Task: estimate the ωB97M-V//r2SCAN+rVV10 result for HfCl4 adsorption on fluorinated β-Ga2O3(010) (2.9 F_t and 8.7 F_br per nm²) (coverage 0.73 per nm², reacted: split into HfCl3 (on F and Ga) and Cl (on Ga), 1 Hf-Cl bond opened) (remark: not checked against measurements; the surface is metastable, as it has a lower form; other products may be lower).
Answer: energy of reactive adsorption from the gas phase, negative for exothermic adsorption -2.51 eV

Task: estimate the r2SCAN result for an O atom (bonded to 2 In and 1 Ga at 1.81 to 2.07 Å) in InGaZnO4 (amorphous, low density, 5.24 g/cm³) (defect-free, quenched sample 4) (remark: such values missed their lab check; a learned potential made the glass).
Answer: C_Q(¹⁷O) 5.19 MHz and η_Q 0.22

Task: estimate the PBEsol + Landauer transport result for Al solute at the Ir Σ5(210)[001] STGB (fcc) (substituting for Ir, 6.05 solute atoms per nm²) (remark: the same calculation in r2SCAN missed its lab check on pure metals' clean boundaries; may not be converged).
Answer: added area-specific resistance vs. the undoped boundary 0.588 fΩ m², areal resistance 1.04 fΩ m², average probability of electron reflection 68.1 % and Landauer–Büttiker conductance per unit area 0.6576 ×10¹⁵ S/m²

Task: estimate the PBEsol result for Cu on Al's site in B2 NiAl in Pm-3m (remark: not checked against measurements).
Answer: hydrostatic strain-induced shift in formation energy at ΔV/V = -1.5% -34 meV, hydrostatic strain-induced shift in formation energy at ΔV/V = +1.5% 32 meV, change in defect formation energy at -2% biaxial strain in the (001) plane -67 meV, change in defect formation energy at +2% biaxial strain in the (001) plane 0 meV, change in defect formation energy at -1% strain under uniaxial stress along [100] -8 meV and change in defect formation energy at +1% strain under uniaxial stress along [100] 2 meV